Computed values

Calculations on OsPaSb in F-43m with hybrid DFT (HSE06) yield a calculated band gap of 0.65 eV.